The reaction O-H* + MoCp2H2 → O-MoH2(C5H5)* + CpH (MoCp2H2 = bis(cyclopentadienyl)dihydridomolybdenum) at a full inhibitor layer of aniline (bound by aniline + OH* → C6H6N* + H2O; 4.5 per nm²), less one molecule per cell, on a-Al2O3 (7.2 OH/nm²) (surface cell area 1.11 nm², p = 10 Pa) was studied in transition-state theory on r2SCAN+rVV10 (remark: not checked against measurements; from a constrained structure, not a true saddle; one patch of a glass that a learned potential made; the slab has a lower form; with estimated vibrations), where its log10 of the forward prefactor in s⁻¹ at 250 °C, with the adsorbed state as the initial state equals 12.3 and its log10 k_fwd (k_fwd in s⁻¹, adsorbed reactant) at 250 °C equals -46.3.